Computed values

With r²SCAN, we obtain for the 193Ir Mössbauer spectrum of NaLa2IrO6 (P21/c) an Ir isomer shift relative to Ir metal of 0.00 mm/s, a Mössbauer quadrupole splitting of iridium of 3.78 mm/s, an Ir-site Vzz of 24.5 ×10²¹ V/m² and an EFG asymmetry parameter η at the Ir site of 0.13.